Simulation summary

crystal & symmetry & case & functional & remark & result \\
\hline
Ca$_{5}$Ta$_{4}$O$_{15}$ & P$\bar{3}$c1 & - & r²SCAN & - & rms displacement along one axis at 0 K (Ca) 0.049 Å; rms displacement along one axis at 0 K (Ta) 0.026 Å; rms displacement along one axis at 0 K (O) 0.057 Å \\
KCu$_{2}$TaSe$_{4}$ & Ama2 & - & r²SCAN+rVV10 and r²SCAN & - & largest longitudinal e 0.31 C/m²; size of hydrostatic d 1.7 pC/N; largest longitudinal g 132 mV m/N \\
Y2Si(PO4)2(P2O7) & P21212 & holes & HSE06 with spin–orbit coupling & - & Seebeck coefficient at 900 K (doping 1e+18 per cm³) 785 μV/K; Seebeck coefficient at 900 K (doping 1e+19 per cm³) 587 μV/K; Seebeck coefficient at 900 K (doping 1e+20 per cm³) 389 μV/K; Seebeck coefficient at 900 K (doping 1e+21 per cm³) 194 μV/K \\
RbIO$_{2}$F$_{2}$ (rubidium difluoroiodate) & Pca2$_{1}$ & - & r²SCAN & signs depend on the cell's orientation & second-harmonic coefficient (d33) -5.21 pm/V; second-harmonic coefficient (d32) -0.70 pm/V; second-harmonic coefficient (d31) -0.10 pm/V \\